Computed values

At the hybrid DFT (HSE06) level, W2SSe2Te in P3m1 (P3m1 order with 10% unlike pairs) (remark: doubtful: it includes the strain energy of another functional's geometry) shows an energy relative to the P3m1 ordering with 0% unlike pairs of 4.992 meV per atom.